(111)-oriented PuGe3 surface (space group Pm-3m, no. 221), 9.7-Å-thick slab by PBEsol+D3(BJ) (remark: not the ground state; doubtful) → density of states within about 0.2 eV of the Fermi energy 1.909 states/eV per atom
YTlSeTe (space group P-6m2, no. 187) by r2SCAN+rVV10 → volume 31 Å³ per atom
CdZn2Te3 (space group Cmc21) by GAM → calculated lowest direct bandgap 1.141 eV
Mo5S3Se7 (space group Cm), sheet, 2 layers by HISS+SOC (remark: doubtful) → ionization potential (IP) 5.9 eV
Ga4Al2PSb3As2 (space group P1, no. 1) by MS2 (remark: doubtful: it includes the strain energy of another functional's geometry) → excess enthalpy over a mechanical mixture of R3 Ga4Al2PAs5 and R3 Ga4Al2PSb5 17.15 meV/atom
Mo2Se3Te (space group Pm, no. 6) by MACE-MPA-0 (machine-learned potential) (remark: doubtful: it includes the strain energy of another functional's geometry) → formation enthalpy -0.5 eV atom⁻¹
La3Rh2InGa2 (space group Amm2, no. 38) by SevenNet-0 (machine-learned potential) → bulk modulus B 62 GPa
Zr5Te6 (space group P-3m1, no. 164), Sb at the Zr position (site 1 of 4), substituted fraction x = 1/15 by DFT (LDA) → density of states within about 0.4 eV of the Fermi energy 0.688 states/eV per atom
Zr8Pd5Pt3Sn2Ge2Si4 (space group Cm, no. 8) by DFT-r2SCAN → electron effective mass m* 0.73 m_0
MgPd2Zn (space group I4/mmm, no. 139) by DFT-r2SCAN → unit-cell parameter a 4.158 angstrom, lattice parameter c 6.790 angstrom
YSc5AlN7 (space group Cm, no. 8), C at the N position (site 2 of 7), substituted fraction x = 1/14 by DD-r2SCANH (remark: doubtful: the run may have ended in a false, metastable or unconverged electronic or spin state) → calculated largest Eg near the Fermi energy 0.236 eV, calculated occupied-unoccupied gap 0.000 eV, net spin magnetisation per cell 0.499 μ_B, highest spin moment of any atom 0.168 μ_B
(11-20)-oriented YNi2Cu surface (space group R-3m, no. 166), 4.0-Å-thick slab by DFT-PBEsol → density of states within about 0.2 eV of the Fermi energy 0.753 states/eV per atom
Ba4SbTe2Br (space group I4/mmm, no. 139), neutral antisite Sb on the Te sublattice, simulation box of 40 atoms by HLE17 → calculated largest Eg near the Fermi energy 1.393 eV, calculated occupied-unoccupied gap 0.000 eV
(110)-oriented PdNiCu surface (space group I4mm, no. 107), 9.4-Å-thick slab by DFT-PBEsol → electron work function 5.0 eV
La3Zn2Al (space group P4/mmm), (110) surface, 7.8 Å film by DFT-HSE06 (remark: doubtful: it includes the strain energy of another functional's geometry) → E_surf 0.8 J/m2
In3Ga5Se6S2 (space group Pm), neutral Se vacancy (site 5 of 6), 32-atom cell, from the pure elements by MACE-MPA-0 (machine-learned potential) (remark: doubtful: it includes the strain energy of another functional's geometry) → energy of formation 1.8 eV